formula & symmetry & method & ΔE$_{f}$ [eV per atom] \\
\hline
AgIn7Nb8F48 & R-3 & r2SCAN & -3.00 \\
DyNiGe & Pnma & r2SCAN & -0.85 \\
tetragonal Ba$_{2}$MnGe$_{2}$O$_{7}$ & P$\bar{4}$2$_{1}$m, #113 & r²SCAN+U & -2.51 \\
trigonal Ta$_{3}$Cr$_{8}$Al & P3m1, #156 & revTPSS & -0.07 \\